DFT results

Formula & Symmetry & Theory & E$_{form}$ [eV per atom] & expt. \\
\hline
ordered HgSb$_{0.5}$As$_{0.5}$ & #29 & r2SCAN+rVV10 & 0.05 & - \\
Ti4NbN5 & I4/m & r2SCAN & -1.78 & - \\
Cu$_{2}$CdSiTeS$_{3}$ & #8 & HSE06 & -0.54 & - \\
SnGe$_{2}$Te$_{3}$ & #156 & HSEsol & -0.12 & - \\
Cd$_{2}$InSn & #123 & r2SCAN & 0.09 & - \\
CaGdTiNbO$_{7}$ & #74 & r2SCAN & -3.40 & - \\
Ba2MoO5 & I4cm & r2SCAN & -2.73 & - \\
Mo$_{3}$Re$_{2}$C$_{4}$ & #160 & r2SCAN & -0.08 & - \\
cubic perovskite BaSiO$_{3}$ & - & r2SCAN & -2.72 & BaSiO3 (P212121): formation enthalpy = -1620.5 kJ/mol (298 K) \\
ErScZr$_{2}$Ru$_{4}$ & #123 & r2SCAN & -0.65 & - \\
Na$_{6}$RhH$_{8}$ & #225 & r2SCAN & -0.32 & - \\
Hg$_{2}$ZnIn$_{6}$P$_{7}$S$_{2}$ & #44 & r2SCAN+rVV10 & -0.30 & - \\